DFT results

According to DFT-r2SCAN, GaSb (F-43m) with 6.25% of the Ga atoms replaced by Cd (1.1×10²¹ cm⁻³) (host at its undoped r2SCAN+rVV10 lattice constants, with regularly spaced neutral dopants) (remark: not checked against measurements) has a computed bandgap variation arising from impurity-induced lattice strain alone of -0.069 eV.